Relaxed structures from a DFT study of an O vacancy near the interface of amorphous Al2O3 on SnO(001)

They can include metastable forms and reference structures, such as a clean host or a free molecule. Learned potentials proposed many of the starting structures, and made any amorphous part.

A periodic cell (Al50O122Sn48, charge +2), relaxed in HSE06+D3(BJ):
220
Lattice="10.7281 0 0 0 10.7281 0 0 0 28.4067" pbc="T T T"
Sn 7.07 1.923 1.695
Sn 1.725 2.089 1.73
Sn 4.496 4.599 1.701
Sn 9.889 4.748 1.665
Sn 7.164 7.273 1.658
Sn 9.718 10.151 1.693
Sn 1.84 7.527 1.941
Sn 4.284 9.992 1.88
O 8.502 3.334 2.679
O 5.72 8.553 2.723
O 0.306 0.819 2.845
O 5.907 5.888 2.819
O 8.572 6.016 2.839
O 3.209 6.094 2.785
O 0.539 6.189 2.845
O 8.409 8.682 2.774
O 5.648 0.514 2.857
O 2.968 0.7 2.912
O 5.818 3.203 2.908
O 3.138 3.382 2.93
O 0.437 3.507 2.913
O 0.375 8.878 2.868
O 8.328 0.661 2.951
O 3.069 8.75 3.178
Sn 9.743 2.089 4.002
Sn 7.213 4.599 3.97
Sn 1.817 4.745 4.036
Sn 4.551 7.272 4.042
Sn 9.796 7.428 3.988
Sn 7.058 9.968 3.99
Sn 4.413 1.976 4.064
Sn 1.619 10.193 4.115
Sn 7.119 1.886 6.514
Sn 1.756 1.979 6.526
Sn 4.546 4.586 6.518
Sn 9.909 4.637 6.511
Sn 1.823 7.34 6.516
Sn 7.19 7.256 6.515
Sn 4.391 9.95 6.52
Sn 9.748 9.996 6.519
O 5.714 0.527 7.633
O 0.35 0.642 7.604
O 3.027 0.601 7.643
O 8.536 3.246 7.561
O 3.173 3.283 7.635
O 3.228 5.968 7.594
O 5.774 8.573 7.588
O 0.401 8.685 7.602
O 8.392 0.567 7.699
O 5.854 3.211 7.689
O 0.482 3.326 7.708
O 5.913 5.888 7.662
O 8.592 5.936 7.653
O 0.554 6.004 7.652
O 3.095 8.644 7.738
O 8.457 8.613 7.681
Sn 4.444 1.897 8.795
Sn 9.802 1.939 8.781
Sn 1.868 4.646 8.789
Sn 7.234 4.563 8.784
Sn 4.509 7.263 8.788
Sn 9.873 7.303 8.792
Sn 7.073 9.928 8.797
Sn 1.712 10.002 8.79
Sn 1.785 1.83 11.236
Sn 9.951 4.465 11.227
Sn 7.127 1.821 11.299
Sn 4.635 4.524 11.258
Sn 1.922 7.238 11.269
Sn 7.166 7.22 11.282
Sn 4.393 9.889 11.325
Sn 9.743 9.927 11.274
O 0.333 0.525 12.339
O 3.242 3.171 12.295
O 8.587 3.156 12.344
O 8.67 5.843 12.347
O 5.7 0.496 12.441
O 0.545 3.188 12.447
O 0.626 5.88 12.393
O 3.299 5.868 12.36
O 0.395 8.547 12.359
O 5.794 8.553 12.403
O 3.011 0.514 12.458
O 8.369 0.456 12.47
O 5.903 3.178 12.512
O 5.99 5.852 12.453
O 8.477 8.49 12.557
O 3.098 8.554 12.566
Sn 9.917 7.166 13.336
Sn 1.968 4.481 13.482
Sn 4.442 1.86 13.603
Sn 9.847 1.858 13.581
Sn 7.285 4.498 13.587
Sn 4.534 7.186 13.637
Sn 1.702 9.933 13.608
Sn 7.062 9.89 13.616
O 10.489 4.554 15.642
Al 10.408 6.512 15.868
O 1.511 6.252 16.079
Al 1.383 4.522 16.514
O 3.094 8.79 16.465
O 0.105 8.19 16.674
O 8.964 6.057 16.944
O 2.585 3.464 17.034
Al 1.876 7.714 16.952
Al 9.552 4.384 17.121
O 8.873 0.035 17.311
O 0.566 1.579 17.329
O 8.646 2.977 17.616
Al 9.872 9.29 17.629
Al 3.874 9.766 17.624
O 5.822 4.045 17.709
Al 2.186 1.989 17.808
O 3.388 0.685 17.935
Al 9.692 1.511 17.86
O 8.323 8.542 18.016
O 5.662 9.407 18.043
O 0.308 4.694 18.074
Al 7.341 10.214 18.209
Al 6.97 2.978 18.401
Al 8.384 6.844 18.401
O 4.409 6.703 18.535
O 6.715 1.235 18.742
O 1.752 7.111 18.674
Al 5.75 5.159 19.037
O 6.795 6.634 18.973
Al 5.579 7.905 19.028
O 3.061 9.316 19.157
O 10.713 9.429 19.207
Al 0.515 5.915 19.352
O 9.586 1.204 19.582
O 9.482 6.184 19.615
O 2.212 1.953 19.69
Al 3.242 6.194 19.705
Al 3.022 0.291 19.815
O 7.068 4.071 19.847
Al 1.555 8.608 19.924
O 7.673 10.114 20.01
O 1.901 5.045 20.235
Al 9.533 10.082 20.424
Al 6.418 0.758 20.488
O 4.58 5.177 20.459
O 4.558 0.585 20.677
Al 2.119 3.322 20.796
O 0.553 7.293 20.794
O 5.712 8.368 20.781
Al 10 2.017 21.018
O 3.006 7.347 21.093
O 1.871 10.006 21.119
O 8.962 8.479 21.328
Al 9.458 6.703 21.368
O 6.261 2.261 21.489
O 0.578 3.056 21.569
Al 7.255 3.863 21.587
Al 7.256 8.987 21.573
O 10.063 0.409 21.807
O 8.86 3.123 21.796
O 3.574 3.179 21.817
Al 4.614 1.791 21.971
O 7.924 5.81 21.964
Al 1.526 6.429 22.04
Al 4.462 7.902 21.952
O 6.811 10.634 22.146
Al 4.383 4.863 22.214
O 10.628 5.591 22.389
Al 10.128 3.885 22.831
O 5.057 6.508 22.813
Al 2.077 9.47 22.755
O 2.693 5.324 22.88
O 6.035 4.32 23.029
O 3.836 9.187 23.015
Al 6.81 6.373 23.199
O 7.042 8.214 23.193
O 1.427 7.848 23.252
Al 10.502 0.593 23.485
Al 7.363 0.629 23.6
O 4.385 1.073 23.577
O 10.516 2.301 23.918
O 1.303 10.549 23.912
O 8.947 0.046 24.127
O 7.288 2.283 24.122
O 9.108 4.395 24.264
Al 4.661 9.987 24.374
Al 5.842 3.295 24.615
O 4.008 3.671 24.64
Al 2.711 4.849 24.571
Al 1.309 7.425 24.922
O 6.431 10.408 24.857
O 7.225 6.662 25.047
Al 6.971 8.505 24.96
Al 3.71 1.827 25.09
O 1.148 4.261 25.088
O 5.163 8.395 25.27
Al 8.384 3.026 25.391
Al 10.281 4.919 25.44
O 2.748 6.486 25.352
Al 0.49 2.489 25.571
O 10.507 6.654 25.575
O 3.525 10.544 25.629
O 2.094 1.818 25.713
Al 9.063 0.042 25.9
O 5.269 2.037 25.876
O 6.957 4.04 25.884
O 0.963 8.839 25.918
Al 1.622 10.721 25.857
O 10.669 0.687 26.047
O 8.581 9.003 26.039
Al 4.14 7.277 26.199
Al 6.556 5.639 26.254
O 7.99 1.316 26.425
O 9.875 3.426 26.388
Al 6.304 0.782 26.455
Al 10.04 8.101 26.527
O 5.084 6.036 26.887
O 3.311 8.284 27.342
Al 3.838 10.024 27.435
O 5.498 10.494 27.544
O 2.055 10.393 27.663
Al 1.597 8.669 27.86
O 10.672 8.088 28.101

A periodic cell (Al50O122Sn48, charge +2), relaxed in HSE06+D3(BJ):
220
Lattice="10.7281 0 0 0 10.7281 0 0 0 28.4067" pbc="T T T"
Sn 9.911 4.687 1.729
Sn 7.184 7.262 1.739
Sn 9.749 10.059 1.737
Sn 7.098 1.896 1.761
Sn 1.752 2.031 1.791
Sn 4.527 4.593 1.776
Sn 1.868 7.456 1.986
Sn 4.329 9.972 1.956
O 8.524 3.282 2.772
O 5.75 8.562 2.838
O 5.68 0.519 2.936
O 0.334 0.735 2.885
O 5.924 5.885 2.918
O 8.602 5.964 2.911
O 0.57 6.109 2.901
O 3.235 6.051 2.885
O 8.443 8.637 2.894
O 0.409 8.787 2.918
O 8.358 0.613 2.99
O 2.998 0.664 2.986
O 5.842 3.201 2.968
O 3.162 3.345 2.974
O 0.466 3.423 2.979
O 3.091 8.713 3.215
Sn 7.24 4.574 4.042
Sn 4.441 1.959 4.122
Sn 9.772 2.015 4.053
Sn 1.838 4.687 4.094
Sn 4.569 7.253 4.124
Sn 9.83 7.362 4.058
Sn 7.095 9.949 4.069
Sn 1.644 10.129 4.158
Sn 1.775 1.942 6.565
Sn 7.135 1.869 6.555
Sn 4.558 4.566 6.563
Sn 9.922 4.601 6.551
Sn 7.2 7.237 6.559
Sn 1.834 7.303 6.559
Sn 4.405 9.93 6.564
Sn 9.764 9.961 6.559
O 8.551 3.222 7.618
O 5.784 8.56 7.64
O 5.73 0.514 7.678
O 8.409 0.543 7.74
O 0.367 0.602 7.651
O 3.044 0.573 7.701
O 5.869 3.197 7.739
O 3.189 3.254 7.681
O 3.237 5.938 7.652
O 5.922 5.877 7.714
O 8.602 5.91 7.694
O 0.562 5.966 7.702
O 0.413 8.645 7.652
O 8.467 8.588 7.734
O 0.499 3.285 7.751
O 3.105 8.617 7.78
Sn 4.46 1.877 8.837
Sn 9.819 1.908 8.818
Sn 7.247 4.545 8.825
Sn 1.879 4.611 8.83
Sn 4.518 7.243 8.83
Sn 9.882 7.271 8.831
Sn 7.085 9.911 8.835
Sn 1.724 9.97 8.83
Sn 9.956 4.454 11.249
Sn 1.803 1.817 11.267
Sn 7.135 1.816 11.328
Sn 4.638 4.501 11.303
Sn 1.927 7.213 11.286
Sn 7.146 7.204 11.297
Sn 9.746 9.935 11.268
Sn 4.397 9.87 11.353
O 0.389 8.543 12.342
O 0.34 0.52 12.353
O 3.253 3.151 12.362
O 8.599 3.153 12.377
O 3.292 5.839 12.405
O 8.663 5.841 12.36
O 0.624 5.872 12.43
O 5.787 8.535 12.444
O 3.021 0.492 12.5
O 5.712 0.477 12.472
O 8.382 0.456 12.498
O 0.561 3.182 12.475
O 5.983 5.838 12.496
O 8.465 8.495 12.545
O 5.915 3.158 12.563
O 3.09 8.528 12.589
Sn 9.905 7.179 13.322
Sn 1.964 4.469 13.511
Sn 4.458 1.831 13.643
Sn 9.855 1.845 13.602
Sn 7.297 4.492 13.619
Sn 1.69 9.912 13.614
Sn 7.074 9.876 13.632
Sn 4.529 7.171 13.671
O 10.468 4.625 15.612
Al 10.379 6.588 15.844
O 1.482 6.345 16.035
O 3.071 8.905 16.432
Al 1.371 4.609 16.463
O 0.073 8.269 16.674
O 8.935 6.12 16.914
Al 1.857 7.811 16.899
O 2.579 3.623 17.116
Al 9.524 4.444 17.078
O 8.861 0.144 17.333
O 0.532 1.739 17.33
O 8.614 3.051 17.617
O 5.831 4.119 17.586
Al 9.833 9.38 17.608
Al 3.827 9.897 17.595
Al 2.141 2.138 17.843
O 3.327 0.817 17.947
Al 9.678 1.614 17.901
O 0.264 4.786 18.044
O 8.273 8.625 17.956
O 5.617 9.495 18.008
Al 7.307 10.296 18.159
Al 6.912 3.02 18.325
Al 8.365 6.929 18.352
O 4.409 6.761 18.457
O 1.756 7.183 18.614
O 6.63 1.284 18.687
Al 5.69 5.214 18.921
O 6.784 6.668 18.927
Al 5.582 7.962 18.947
O 2.97 9.43 19.09
O 10.674 9.576 19.177
Al 0.505 6.021 19.281
O 9.585 1.335 19.638
Al 3.217 6.261 19.613
O 9.504 6.387 19.59
O 2.093 2.054 19.73
Al 2.908 0.383 19.794
O 6.946 4.089 19.8
Al 1.511 8.753 19.861
O 7.648 10.205 19.959
O 1.833 5.171 20.25
O 4.498 5.147 20.315
Al 6.277 0.715 20.415
Al 9.515 10.282 20.404
O 4.44 0.56 20.65
O 0.609 7.484 20.742
O 5.735 8.429 20.692
Al 2 3.431 20.856
O 3.075 7.395 21.016
Al 9.972 2.154 21.111
O 1.845 10.091 21.118
Al 9.611 7.02 21.307
O 8.995 8.69 21.317
O 6.089 2.182 21.408
Al 7.027 3.636 21.473
Al 7.25 9.046 21.525
O 8.703 3.216 21.708
O 0.441 3.283 21.655
O 3.506 3.194 21.793
O 10.04 0.551 21.866
Al 1.631 6.53 21.942
Al 4.516 7.941 21.89
Al 4.464 1.743 21.969
O 8.232 5.891 22.033
Al 4.39 4.878 22.082
O 6.709 10.634 22.092
O 10.692 5.892 22.328
Al 9.589 4.558 22.472
O 5.155 6.487 22.609
Al 2.116 9.514 22.746
O 2.761 5.375 22.812
O 6.044 4.285 22.898
O 3.881 9.195 22.981
Al 6.878 6.364 23.085
O 7.036 8.206 23.108
O 1.565 7.867 23.205
Al 7.318 0.519 23.568
Al 10.41 0.456 23.572
O 4.295 1.041 23.573
O 1.274 10.523 23.929
O 7.315 2.196 23.991
O 8.85 10.508 24.04
O 9.213 4.378 24.162
Al 4.666 9.915 24.407
O 10.172 1.914 24.529
Al 2.816 4.813 24.476
Al 5.887 3.18 24.568
O 4.029 3.573 24.605
O 6.398 10.373 24.848
O 7.224 6.537 24.877
Al 1.505 7.33 24.851
Al 6.995 8.386 24.917
O 1.216 4.293 24.969
Al 3.674 1.724 25.144
Al 8.601 2.875 25.21
O 5.191 8.313 25.234
Al 10.33 5.044 25.327
O 2.925 6.373 25.334
O 10.608 6.772 25.414
Al 0.593 2.728 25.58
O 7.091 3.909 25.74
O 3.574 10.544 25.668
O 1.97 1.694 25.777
Al 8.899 10.533 25.824
O 5.281 1.99 25.855
O 1.502 8.651 25.921
Al 1.633 10.522 25.928
O 8.442 8.789 26
Al 6.673 5.497 26.122
O 10.535 10.285 26.219
O 8.042 1.229 26.345
Al 4.267 7.187 26.256
O 9.962 3.613 26.376
Al 10.246 8.381 26.411
Al 6.336 0.765 26.453
O 5.279 5.955 26.875
O 3.557 8.19 27.484
Al 3.937 9.966 27.517
O 5.576 10.489 27.575
O 2.16 10.28 27.728
Al 1.777 8.509 27.849
O 0.107 7.995 27.974

A periodic cell (Al50O122Sn48, charge +1, net moment 1 μB), relaxed in HSE06+D3(BJ):
220
Lattice="10.7281 0 0 0 10.7281 0 0 0 28.4067" pbc="T T T"
Sn 7.053 1.967 1.698
Sn 1.718 2.077 1.721
Sn 4.486 4.633 1.686
Sn 9.879 4.778 1.665
Sn 7.137 7.36 1.679
Sn 9.691 10.164 1.694
Sn 1.801 7.517 1.872
Sn 4.28 10.016 1.885
O 8.496 3.385 2.698
O 0.288 0.812 2.845
O 5.882 5.943 2.816
O 3.185 6.083 2.783
O 8.556 6.069 2.829
O 5.698 8.618 2.81
O 8.388 8.744 2.845
O 0.341 8.869 2.846
O 5.635 0.575 2.871
O 2.95 0.701 2.94
O 5.812 3.258 2.925
O 3.132 3.38 2.917
O 0.433 3.502 2.904
O 0.519 6.184 2.86
O 8.311 0.715 2.959
O 3.024 8.736 3.152
Sn 9.737 2.111 3.993
Sn 7.197 4.655 3.961
Sn 1.811 4.753 4.016
Sn 4.498 7.292 4.043
Sn 9.788 7.448 3.992
Sn 7.04 10.031 4.023
Sn 4.4 2.007 4.061
Sn 1.599 10.171 4.096
Sn 7.104 1.926 6.51
Sn 1.741 1.981 6.517
Sn 4.532 4.608 6.513
Sn 9.894 4.654 6.503
Sn 1.802 7.344 6.512
Sn 7.168 7.295 6.51
Sn 4.369 9.971 6.517
Sn 9.728 10.013 6.515
O 0.332 0.645 7.612
O 5.694 0.564 7.624
O 3.159 3.29 7.63
O 8.525 3.281 7.575
O 3.212 5.975 7.604
O 8.574 5.969 7.641
O 5.75 8.611 7.601
O 0.378 8.69 7.602
O 3.008 0.608 7.656
O 8.372 0.602 7.697
O 5.842 3.248 7.703
O 0.47 3.328 7.704
O 5.897 5.927 7.662
O 0.538 6.008 7.663
O 8.434 8.646 7.696
O 3.072 8.651 7.738
Sn 4.428 1.92 8.791
Sn 9.788 1.958 8.778
Sn 1.853 4.649 8.784
Sn 7.221 4.601 8.781
Sn 4.489 7.283 8.787
Sn 9.852 7.319 8.789
Sn 1.69 10.007 8.789
Sn 7.052 9.966 8.795
Sn 1.77 1.836 11.234
Sn 9.94 4.481 11.225
Sn 7.113 1.847 11.297
Sn 4.623 4.545 11.253
Sn 1.907 7.249 11.269
Sn 7.157 7.249 11.285
Sn 4.377 9.909 11.325
Sn 9.727 9.937 11.279
O 0.315 0.531 12.343
O 3.231 3.182 12.281
O 8.575 3.178 12.349
O 8.659 5.865 12.342
O 5.682 0.526 12.437
O 0.532 3.193 12.444
O 0.614 5.886 12.394
O 3.29 5.883 12.359
O 5.98 5.881 12.449
O 0.381 8.553 12.363
O 5.78 8.583 12.407
O 2.994 0.526 12.465
O 8.35 0.477 12.466
O 5.89 3.208 12.515
O 8.465 8.509 12.577
O 3.083 8.566 12.566
Sn 9.907 7.175 13.348
Sn 1.958 4.489 13.482
Sn 4.426 1.884 13.601
Sn 9.835 1.874 13.583
Sn 7.273 4.524 13.587
Sn 4.521 7.204 13.638
Sn 1.687 9.942 13.614
Sn 7.045 9.918 13.62
O 10.495 4.548 15.645
Al 10.414 6.506 15.879
O 1.519 6.244 16.079
Al 1.383 4.518 16.536
O 3.094 8.785 16.453
O 0.112 8.183 16.671
O 8.965 6.048 16.939
O 2.588 3.449 17.024
Al 1.883 7.706 16.961
Al 9.555 4.377 17.126
O 8.886 0.027 17.312
O 0.571 1.576 17.328
O 8.655 2.965 17.61
Al 9.88 9.279 17.638
Al 3.878 9.761 17.615
O 5.832 4.032 17.702
Al 2.193 1.978 17.814
O 3.397 0.678 17.923
Al 9.702 1.501 17.874
O 8.327 8.53 17.997
O 5.667 9.396 18.016
O 0.309 4.691 18.075
Al 7.346 10.204 18.204
Al 6.98 2.969 18.403
Al 8.384 6.837 18.4
O 4.4 6.689 18.526
O 6.725 1.227 18.733
O 1.749 7.1 18.672
Al 5.758 5.143 19.036
O 6.789 6.628 18.952
Al 5.569 7.896 19.011
O 3.069 9.305 19.143
O 10.719 9.413 19.212
Al 0.521 5.905 19.37
O 9.597 1.198 19.592
O 9.485 6.179 19.607
O 2.221 1.935 19.689
Al 3.25 6.17 19.712
Al 3.032 0.271 19.828
O 7.088 4.069 19.836
Al 1.576 8.582 19.935
O 7.682 10.102 19.994
O 1.912 5.016 20.213
O 4.587 5.151 20.448
Al 9.54 10.062 20.437
Al 6.434 0.762 20.489
O 4.573 0.577 20.675
O 5.702 8.378 20.748
Al 2.126 3.303 20.803
O 0.559 7.273 20.797
Al 10.005 1.997 21.042
O 3.006 7.341 21.079
O 1.885 9.978 21.115
O 8.956 8.462 21.32
Al 9.45 6.684 21.369
O 6.263 2.272 21.465
O 0.588 3.037 21.573
Al 7.266 3.865 21.587
Al 7.248 8.991 21.556
O 10.065 0.385 21.817
O 8.867 3.117 21.798
O 3.583 3.163 21.813
O 7.916 5.799 21.939
Al 4.471 7.901 21.94
Al 4.632 1.783 21.98
Al 1.519 6.421 22.072
O 6.857 10.657 22.131
Al 4.385 4.842 22.217
O 10.622 5.569 22.368
Al 10.139 3.867 22.848
O 5.039 6.487 22.77
Al 2.082 9.439 22.762
O 2.69 5.301 22.881
O 6.052 4.32 23.025
O 3.842 9.18 22.998
O 6.968 8.221 23.138
Al 6.784 6.349 23.173
O 1.433 7.816 23.273
Al 10.507 0.554 23.507
Al 7.386 0.613 23.621
O 4.4 1.059 23.571
O 10.509 2.269 23.909
O 1.34 10.567 23.87
O 7.309 2.273 24.137
O 8.957 10.699 24.134
O 9.143 4.374 24.28
Al 4.665 9.972 24.365
O 4.037 3.668 24.644
Al 2.728 4.837 24.584
Al 5.885 3.343 24.67
O 6.423 10.395 24.838
O 7.22 6.644 24.929
Al 6.94 8.47 24.922
Al 1.332 7.427 24.977
Al 3.756 1.818 25.098
O 1.159 4.235 25.075
O 5.146 8.386 25.257
Al 8.412 2.996 25.411
O 2.791 6.444 25.398
Al 10.299 4.894 25.474
Al 0.51 2.449 25.552
O 10.539 6.636 25.61
O 3.593 10.579 25.642
O 2.123 1.808 25.694
Al 1.685 10.697 25.826
O 5.315 2.042 25.89
O 7.026 4.056 25.904
O 1.299 8.881 25.866
Al 9.104 10.648 25.913
O 10.702 0.627 26.002
O 8.473 8.917 26.042
Al 4.212 7.235 26.252
Al 6.329 0.747 26.44
O 8.033 1.227 26.423
O 9.914 3.372 26.399
Al 6.856 5.719 26.361
Al 9.524 7.633 26.753
O 5.307 6.1 26.91
O 3.38 8.253 27.414
Al 3.87 9.998 27.429
O 5.523 10.497 27.572
Al 1.565 8.688 27.669
O 2.107 10.406 27.683
O 10.628 8.143 27.957

A periodic cell (Al50O122Sn48), relaxed in HSE06+D3(BJ):
220
Lattice="10.7281 0 0 0 10.7281 0 0 0 28.4067" pbc="T T T"
Sn 1.724 2.03 1.74
Sn 7.058 1.961 1.706
Sn 4.499 4.628 1.696
Sn 9.9 4.739 1.663
Sn 7.095 7.383 1.679
Sn 9.668 10.113 1.698
Sn 1.779 7.464 1.86
Sn 4.267 9.993 1.9
O 8.518 3.37 2.728
O 3.181 6.041 2.805
O 8.553 6.057 2.794
O 5.627 0.588 2.873
O 0.277 0.75 2.851
O 3.156 3.345 2.921
O 5.837 3.265 2.949
O 0.462 3.434 2.94
O 5.865 5.948 2.852
O 0.521 6.128 2.901
O 5.659 8.639 2.896
O 8.362 8.743 2.902
O 0.307 8.808 2.851
O 2.941 0.666 2.988
O 8.3 0.707 2.972
O 2.982 8.692 3.165
Sn 9.742 2.072 3.999
Sn 1.824 4.711 4.028
Sn 7.213 4.661 3.959
Sn 9.766 7.408 3.993
Sn 7.023 10.035 4.046
Sn 4.411 1.993 4.068
Sn 4.466 7.272 4.068
Sn 1.576 10.116 4.1
Sn 1.74 1.946 6.522
Sn 7.101 1.92 6.515
Sn 4.531 4.589 6.519
Sn 9.894 4.628 6.505
Sn 1.785 7.311 6.518
Sn 7.15 7.289 6.514
Sn 4.353 9.954 6.525
Sn 9.713 9.987 6.52
O 0.323 0.61 7.624
O 5.684 0.557 7.628
O 3.164 3.261 7.64
O 8.531 3.271 7.598
O 3.203 5.945 7.619
O 8.565 5.957 7.634
O 5.725 8.606 7.624
O 0.355 8.656 7.618
O 2.999 0.579 7.685
O 8.362 0.592 7.71
O 5.847 3.241 7.729
O 0.476 3.292 7.716
O 5.889 5.922 7.68
O 0.528 5.973 7.687
O 8.409 8.632 7.72
O 3.048 8.622 7.75
Sn 4.426 1.902 8.801
Sn 9.786 1.934 8.785
Sn 1.851 4.617 8.791
Sn 7.221 4.595 8.788
Sn 4.473 7.265 8.796
Sn 9.834 7.294 8.796
Sn 1.673 9.976 8.798
Sn 7.036 9.959 8.802
Sn 1.767 1.818 11.24
Sn 9.936 4.469 11.23
Sn 7.109 1.838 11.305
Sn 4.62 4.529 11.259
Sn 1.895 7.23 11.271
Sn 7.143 7.239 11.292
Sn 4.364 9.894 11.333
Sn 9.715 9.926 11.281
O 0.305 0.516 12.347
O 3.232 3.162 12.29
O 8.651 5.857 12.346
O 5.673 0.514 12.438
O 0.532 3.177 12.449
O 8.574 3.17 12.361
O 0.605 5.872 12.404
O 3.283 5.865 12.36
O 0.366 8.54 12.361
O 5.762 8.571 12.422
O 2.985 0.506 12.481
O 8.341 0.469 12.478
O 5.89 3.196 12.53
O 5.973 5.869 12.459
O 3.065 8.545 12.576
O 8.448 8.501 12.587
Sn 9.896 7.166 13.355
Sn 1.953 4.474 13.49
Sn 4.422 1.869 13.611
Sn 9.833 1.862 13.591
Sn 7.271 4.516 13.597
Sn 4.505 7.188 13.647
Sn 1.673 9.922 13.623
Sn 7.034 9.908 13.628
O 10.502 4.56 15.646
Al 10.422 6.518 15.888
O 1.528 6.256 16.071
O 3.102 8.798 16.436
Al 1.388 4.533 16.545
O 0.12 8.196 16.665
O 8.969 6.058 16.936
O 2.595 3.459 17.01
Al 1.895 7.718 16.96
Al 9.562 4.389 17.131
O 8.901 0.039 17.312
O 0.581 1.592 17.322
O 8.668 2.974 17.607
Al 9.891 9.289 17.646
Al 3.889 9.776 17.601
O 5.85 4.038 17.694
Al 2.205 1.988 17.81
O 3.412 0.693 17.899
Al 9.716 1.511 17.885
O 8.336 8.54 17.987
O 5.679 9.405 17.993
O 0.317 4.712 18.072
Al 7.357 10.216 18.204
Al 6.995 2.978 18.406
Al 8.39 6.85 18.4
O 4.401 6.701 18.508
O 6.737 1.236 18.727
O 1.754 7.112 18.661
O 6.791 6.637 18.934
Al 5.772 5.146 19.035
Al 5.571 7.908 18.996
O 3.08 9.32 19.122
O 0.002 9.422 19.213
Al 0.53 5.922 19.38
O 9.608 1.214 19.599
O 9.491 6.191 19.601
O 2.238 1.943 19.675
Al 3.265 6.175 19.707
Al 3.044 0.278 19.83
O 7.105 4.081 19.831
Al 1.603 8.583 19.938
O 7.697 10.113 19.987
O 1.927 5.021 20.191
O 4.594 5.151 20.432
Al 9.555 10.066 20.449
Al 6.448 0.78 20.491
O 4.586 0.592 20.668
O 5.707 8.402 20.721
Al 2.134 3.312 20.795
O 0.572 7.281 20.788
Al 10.012 2.003 21.06
O 3.017 7.361 21.053
O 1.911 9.988 21.102
O 8.958 8.467 21.316
Al 9.443 6.684 21.372
O 6.269 2.294 21.451
O 0.593 3.057 21.549
Al 7.275 3.881 21.594
Al 7.25 9.011 21.553
O 10.089 0.386 21.819
O 8.874 3.127 21.805
O 3.589 3.17 21.801
O 7.907 5.806 21.919
Al 4.486 7.923 21.926
Al 4.645 1.796 21.984
Al 1.519 6.431 22.078
O 6.878 10.687 22.121
Al 4.385 4.845 22.213
O 10.62 5.576 22.344
O 5.024 6.491 22.731
Al 2.102 9.451 22.757
Al 10.15 3.877 22.864
O 2.682 5.298 22.875
O 6.051 4.335 23.016
O 3.861 9.199 22.981
O 6.922 8.242 23.109
Al 6.761 6.347 23.156
O 1.469 7.824 23.259
Al 10.514 0.558 23.527
Al 7.381 0.637 23.632
O 4.404 1.07 23.565
O 1.365 10.587 23.845
O 10.549 2.28 23.876
O 8.951 10.71 24.115
O 7.308 2.296 24.152
O 9.165 4.373 24.29
Al 4.679 9.968 24.365
O 4.045 3.68 24.644
Al 2.727 4.841 24.592
Al 5.902 3.398 24.717
O 6.416 10.414 24.832
O 7.185 6.631 24.86
Al 6.953 8.444 24.914
Al 1.377 7.424 24.971
Al 3.773 1.83 25.096
O 1.155 4.245 25.09
O 5.151 8.403 25.261
Al 8.409 3.016 25.435
O 2.853 6.439 25.402
Al 0.522 2.47 25.527
Al 10.277 4.927 25.524
O 10.608 6.652 25.563
O 3.607 10.595 25.634
O 2.132 1.815 25.689
O 1.381 8.898 25.818
Al 1.698 10.706 25.801
O 10.704 0.608 25.943
O 5.324 2.06 25.903
O 7.051 4.092 25.924
Al 9.1 10.604 25.898
O 8.461 8.893 26.012
Al 4.293 7.211 26.284
Al 6.328 0.743 26.439
O 8.038 1.193 26.432
O 9.927 3.346 26.402
Al 7.098 5.805 26.43
Al 9.414 7.46 26.784
O 5.482 6.178 26.948
O 3.391 8.231 27.423
Al 3.866 9.979 27.397
Al 1.546 8.677 27.607
O 5.5 10.52 27.59
O 2.109 10.393 27.676
O 10.623 8.118 27.883
